DFT results

With r²SCAN, we obtain for monoclinic NbW6 intermetallic [C2/m, no. 12] a volume of 16.2 Å³/atom.

With r²SCAN, we obtain for Cs2Zn7CdP2As4 [Fmm2] a volume of 23.2 Å³/atom.

Calculations on Mg4Pt4Zn3In [P-43m] with SevenNet-l3i5 (machine-learned potential) yield a volume of 19.7 Å³/atom.

With MACE-MPA-0+D3(BJ) (machine-learned potential), we obtain for hexagonal sodium lithium oxide (NaLiO2) [P-6m2, no. 187] a volume of 11.4 Å³/atom.